First-principles data

Formula & Symmetry & Functional & Index of refraction & Birefringence & observed \\
\hline
SrAlSiH & P3m1, trigonal & r2SCAN, of the electrons alone, at long wavelengths & 3.358 & 0.357 & - \\
RbKWO$_{4}$ & Cm, monoclinic & r2SCAN, of the electrons alone, at long wavelengths & 1.593 & 0.007 & - \\
BBO & C2/c, monoclinic & r2SCAN, of the electrons alone, at long wavelengths & 1.632 & 0.141 & BaB2O4 (β, R3c): refractive index 1.66 (single crystal), size of the birefringence 0.11 (single crystal, approximate) \\
Na$_{3}$BiS$_{4}$ & I$\bar{4}$3m, cubic & r2SCAN, of the electrons alone, at long wavelengths & 2.340 & 0.000 & - \\
silver copper sulfide & Cmcm, orthorhombic & r2SCAN, of the electrons alone, at long wavelengths & 3.161 & 0.422 & - \\
NaTh$_{2}$N$_{3}$ & Immm, orthorhombic & PBEsol, of the electrons alone, at long wavelengths & 2.790 & 0.189 & - \\
YTiO$_{3}$F & C2/m, monoclinic & r2SCAN, of the electrons alone, at long wavelengths & 1.944 & 0.200 & - \\
sodium orthoniobate & I$\bar{4}$3m, cubic & r2SCAN, of the electrons alone, at long wavelengths & 1.732 & 0.000 & - \\